Calculated properties

crystal & space group & system & theory & remark & ionization energy [eV] \\
\hline
(100) orthorhombic TiSiO4 surface & Pmn21, orthorhombic & slab thickness = 5.6 Å & PBEsol & doubtful: a label or description may not fit the structure that was computed & 7.80 \\